## thermal ALD of rhodium on Rh(111) with [RhCl(CO)2]2 as the precursor, followed by O3 and then H2, doses: 10 Pa for 2 s then 100 Pa for 10 s then 100 Pa for 10 s, with 5 s purges
a mean-field microkinetic model on r2SCAN+rVV10//rev-vdW-DF2 (worse than guessing on published processes) results
remark: this model missed its lab check; the model has no sink for the precursor's carbon, so any that stays limits growth; the slab's lower magnetic state isn't used
lower bound of the atomic layer deposition temperature window, scanned over 50–400 °C: 100 °C

## gas-phase reaction TiCp(NMe2)3 + H2 → TiH(NMe2)3 + CpH
ωB97M-V//PBE0-D3(BJ) results
remark: not checked against measurements
enthalpy of activation at 298 K (one step, relative to separated reactants): 201.5 kJ/mol
single-step Gibbs energy of the transition state relative to separated reactants at 298 K and 1 bar: 234 kJ/mol
single-step Gibbs energy of the transition state relative to separated reactants at 500 K and 1 bar: 257 kJ/mol
single-step Gibbs energy of the transition state relative to separated reactants at 700 K and 1 bar: 282 kJ/mol

## CH3/Ru(10-15), 1.35 nm² cell
rev-vdW-DF2 results
mean adsorption energy per adsorbate at 0.7 per nm² (negative values mean binding): -2.63 eV
mean adsorption energy per adsorbate at 3.0 per nm² (negative values mean binding): -2.59 eV
mean adsorption energy per adsorbate at 4.4 per nm² (negative values mean binding): -2.42 eV
mean adsorption energy per adsorbate at 5.9 per nm² (negative values mean binding): -2.33 eV
mean adsorption energy per adsorbate at 7.4 per nm² (negative values mean binding): -2.27 eV
mean adsorption energy per adsorbate at 8.9 per nm² (negative values mean binding): -2.17 eV

## bare W(100) surface, one impact of a neutral 15 eV He atom, incident along the normal, on a line that passes 0.55 Å from W at the top and 1.49 Å from W 1.5 Å below the top, slab at 0 K, at the moment of the greatest force on the projectile
r²SCAN results
remark: not checked against measurements; one trajectory, not a mean
E_pot relative to the resting slab plus the isolated projectile: 11.92 eV

## single gas-phase pair of neutral Sc and Ta atoms, lowest electronic state found
scalar-relativistic r2SCAN results
energy of the highest occupied orbital at an internuclear distance of 2.2 Å: -3.20 eV

## gas-phase silylation Si(CH3)3(N(CH3)2) + SiH4 → CH3Si(CH3)2SiH3 + HN(CH3)2
PBE0-D3(BJ)//ωB97X-D3(BJ) results
remark: not checked against measurements
enthalpy of the singlet transition state relative to the separated reactants at 298 K: 168.2 kJ/mol

## dissociative electron attachment to gas-phase Ru(C2H4)(CO)4 producing Ru(C2H4)(CO)3⁻ and CO
B2GP-PLYP-D3(BJ)//ωB97X-D3(BJ) results
remark: not checked against measurements
0 K thermochemical threshold energy: -0.25 eV

## amorphous InGaZnO4 of low density (5.53 g/cm³), Zn atom (neighbours O at 1.90, 1.94, 2.03 and 2.09 Å; nearest metal In at 2.92 Å; 4.38 Å from the defect) at an O vacancy holding one H (charge 0; as H on metal; the missing O was bonded to 2 In, 1 Ga and 1 Zn; nearest metals Zn at 1.6 Å, In at 2.1 Å, In at 2.7 Å, Ga at 3.2 Å and Zn at 3.5 Å)
HSE06 on r2SCAN geometries results
remark: a learned potential made the glass; this form is never the stable one in HSE06
local s spin magnetization inside the PAW sphere: 0.001 electrons
p spin population ρ_p inside the atom's PAW sphere: 0.001 electrons
local d spin magnetization in the PAW sphere: 0.001 electrons

## diamond cubic silicon [Fd-3m, #227], interstitial Cr atom, net spin 5 μB at charge +1 and 4 μB at charge 0
DD-r2SCAN results
remark: from an extrapolated curve; such barriers missed their lab check, and real ones can be far lower
classical electron capture barrier at charge +1 from the configuration coordinate diagram: 0.04 eV

## Zr substituting for Ga at the 180° domain wall on (21-30) in wurtzite GaN, an IDB* with a kink every 2½ cells, whose step moves those kinks, charge +1, one defect per 87 Å² of wall
LDA on r2SCAN+rVV10 geometries results
remark: not checked against measurements; uncorrected for its images' field, which can attract the wall
defect-to-DW binding energy (positive means attraction): 0.169 eV
absolute value of the defect energy difference between the two domains: 0.000 eV

## amorphous HfO2, reaction Hf-O + H2 → Hf-H + H-O of one molecule with one Hf-O bond, at one 1.92 Å bond picked for a low transition state, with the attacked Hf bonded to 7 O, and the leaving O to 2 Hf at an angle of 113° to the bond
PBE0-D3(BJ) on r2SCAN+rVV10 geometries results
remark: a learned potential made the glass; the attacked bond doesn't fully break
calculated Γ-point band gap of the product supercell: 6.22 eV

## orthorhombic zirconium disilicide (ZrSi2) [Cmcm, #63], Si vacancy
RPBE results
remark: the same calculation in r2SCAN missed its lab check on diffusion in compounds
energy barrier for migration in the a direction, E_m: 1.18 eV
E_a for diffusion ∥ a, including the formation energy, stoichiometric material at 300 °C: 2.20 eV
migration energy along a, referenced to the lowest-energy metastable state on the migration path: 0.73 eV
migration barrier along b: 1.50 eV
activation energy Q for diffusion ∥ b, defect formation energy plus migration barrier, stoichiometric compound at 300 °C: 2.52 eV
migration barrier along c: 0.34 eV

## free-standing (011) slab of monoclinic (P21/c) ZrO2 with 12 cation layers, bare
r2SCAN+rVV10 results
remark: not checked against measurements
ECoN in cation layer 1 from the surface (mean of both sides): 5.2
ECoN in cation layer 2 from the surface (mean of both sides): 6.4
ECoN in cation layer 3 from the surface (mean of both sides): 6.8
ECoN in cation layer 4 from the surface (mean of both sides): 6.7
ECoN in cation layer 5 from the surface (mean of both sides): 6.8
ECoN in cation layer 6 from the surface (mean of both sides): 6.7

## substitutional Ti at the Mo site 2.4 Å below the Si-terminated Mo3Si(110) surface
rev-vdW-DF2 results
Ti height above the topmost atoms of the clean surface: -2.39 Å
off-site displacement of Ti: 0.03 Å
shortest Ti–Mo distance: 2.47 Å
shortest Ti–Si distance: 2.53 Å
Bader effective charge of Ti: 1.07 e
maximum atomic displacement d_max in the host: 0.03 Å

## the gas-phase dissociative ionization e⁻ + V(OiPr) → V⁺ + OiPr + 2 e⁻
B2GP-PLYP-D3(BJ)//ωB97X-D3(BJ) results
remark: not checked against measurements
0 K thermochemical threshold energy: 10.51 eV

## the gas-phase dissociation MeSO3H → CH2SO2OH + H, parent molecule: methanesulfonic acid
r2SCAN-D4//ωB97X-D3(BJ) results
remark: not checked against measurements
bond strength (BDE, 0 K): 4.22 eV

## beta-Si3N4 [P63/m], C on N's site next to interstitial O, charge 0, spin 1/2, on the N site with 3 Si at a mean 1.74 Å, about Cs symmetry, nucleus: O with 1 C at 1.37 Å, part of the defect and with the most spin
PBEsol on HSE06 geometries results
isotropic part of the ¹⁷O hyperfine tensor: -17.3 MHz
¹⁷O axial hyperfine parameter b with A∥ = a + 2b: -87.2 MHz
quadrupolar coupling constant χ of oxygen-17: 11.0 MHz
∫(ρ↑ − ρ↓) dV over the atom's Voronoi cell: 0.552 electrons

## a-InGaZnO (In:Ga:Zn = 1:3:2), Ga atom (neighbours O at 1.83, 1.83 and 1.88 Å; H at 1.56 Å; nearest metal Zn at 2.88 Å; 1.56 Å from the defect) at an O vacancy holding one H (charge 0; as H on metal; the missing O was bonded to 2 Ga and 1 Zn; nearest metals Ga at 1.7 Å, Zn at 1.9 Å, Ga at 1.9 Å, Ga at 2.9 Å and Zn at 3.5 Å)
LAK on r2SCAN geometries results
remark: a learned potential made the glass; this form is never the stable one in HSE06
local s spin magnetization inside the PAW sphere: 0.026 electrons
p spin population ρ_p inside the atom's PAW sphere: 0.028 electrons
local d spin magnetization in the PAW sphere: 0.005 electrons

## O2 interstitial in amorphous Ga-Zn oxide with a cation ratio of Ga:Zn = 1:2, at a site beside a void where it rests at charge 0 as a triplet O2 molecule, with O bonded to no metal, and O bonded to no metal, Fermi level at the conduction band minimum, against O2 gas
r²SCAN results
remark: a learned potential made the glass; not checked against measurements, and a related check on crystals missed; without dispersion; one site in one model; includes a lasting rearrangement of the glass
energy of formation for charge state -1: 0.40 eV

## orthorhombic CoMo2B2 [Immm, #71], (110) top surface, current along [1-11], single crystal with fully diffuse surfaces
r2SCAN + a Boltzmann size-effect model results
remark: not checked against measurements; its bulk resistivity comes from a calculation that missed its lab check
ρ(295 K) of a square wire, w = h = 5 nm: 47.8 micro-ohm cm
ρ(295 K) of a square wire, w = h = 10 nm: 35.1 micro-ohm cm
ρ(295 K) of a square wire, w = h = 20 nm: 28.9 micro-ohm cm

## gas-phase reaction ZnMe(hfac) → ZnMe + hfac, hfac: hexafluoroacetylacetonato
a collision-limit estimate on ωB97M-V//PBE0-D3(BJ) results
remark: not checked against measurements
log10 k_∞ (s⁻¹), upper bound, 200 °C: -28.4
log10 k_∞ (s⁻¹), upper bound, 300 °C: -20.0
log10 k_∞ (s⁻¹), upper bound, 400 °C: -14.2

## AlH2Cl* on Al-terminated Al3Ti(110)
detailed balance with unit sticking on optB88-vdW//rev-vdW-DF2 results
remark: the same calculation in rev-vdW-DF2 missed its lab check on binding energies
log10 of the desorption rate constant in s⁻¹ at 200 °C: -1.8
log10 of the desorption rate constant in s⁻¹ at 300 °C: 1.4
log10 of the desorption rate constant in s⁻¹ at 400 °C: 3.7

## gas-phase ion-pair formation e⁻ + MoMeF2 → MoMeF⁺ + F⁻ + e⁻
PBE0-D3(BJ)//ωB97X-D3(BJ) results
remark: not checked against measurements
0 K thermochemical threshold energy: 10.13 eV

## a-InGaZnO (In:Ga:Zn = 1:3:6), O atom (bonded to 2 Ga and 2 Zn at 1.99 to 2.05 Å), defect-free, quenched sample 4
r²SCAN results
remark: such values missed their lab check; a learned potential made the glass
¹⁷O QCC (C_Q): 3.59 MHz
quadrupolar asymmetry: 0.49

## (001)-(2×1) surface of Si, clean away from the reaction site, reaction H* + Cl* → HCl(g) (recombinative desorption) at the two atoms of one dimer (Si-H and Ge-Cl), 2.36 nm² cell
r2SCAN+rVV10 results
remark: this method missed its lab check on barriers; no saddle was found
barrier height: 2.31 eV

## B4 zinc(II) oxide, substitutional Si on the Zn site, charge +2, C3v symmetry, local vibrational mode: the 3rd highest of 3, mostly of atoms other than the defect's Si
PBEsol at r2SCAN's lattice results
remark: its lab check passed, but had no case like this
harmonic vibrational frequency: 738 1/cm

## gaseous HfI⁺, singlet, cation of: hafnium monoiodide
ωB97X-D3(BJ) results
Hf–I distance: 2.523 Å

## the gas-phase dissociative electron attachment e⁻ + BHBr → BH⁻ + Br
PBE0-D3(BJ)//ωB97X-D3(BJ) results
remark: not checked against measurements
0 K thermochemical threshold energy: 3.62 eV

## SnCl2⁺ + O + 2e⁻ channel in electron ionization of gaseous SnOCl2
PBE0-D3(BJ)//ωB97X-D3(BJ) results
remark: not checked against measurements
0 K thermochemical threshold energy: 12.02 eV

## 1,3-cyclohexadiene/Co(0001) adsorption system, chd: 1,3-cyclohexadiene
r2SCAN+rVV10//rev-vdW-DF2 results
remark: the same calculation in rev-vdW-DF2 missed its lab check on binding energies
Gibbs adsorption energy within the harmonic approximation at 200 °C and 10 Pa: -0.59 eV
Gibbs adsorption energy within the harmonic approximation at 300 °C and 10 Pa: -0.32 eV
Gibbs adsorption energy within the harmonic approximation at 400 °C and 10 Pa: -0.04 eV

## a-Si4O5N2, one NH3 molecule
transition-state theory on PBE0-D3(BJ) on r2SCAN+rVV10 geometries results
remark: not checked against measurements; a learned potential made the glass; may hold only below about 10^-3 Pa; uncertain by an order of magnitude or more; a real film may be far more permeable; in some cells a lower path may be missing, or one of the path's saddles is unconfirmed, so the barrier may be too low
log10 of the permeation coefficient in mol/(m·s·Pa) (low-pressure limit, 25 °C, median of 5 cells): -33.9

## clean TiN (100) facet, isopropoxodimethylaluminium adsorbed, 1.16 nm² cell, gas at 10 Pa
transition-state theory on rev-vdW-DF2//r2SCAN+rVV10 results
remark: not checked against measurements
base-10 logarithm of the equilibrium fractional coverage of the intact adsorbate at 250 °C, without reactions: 0.0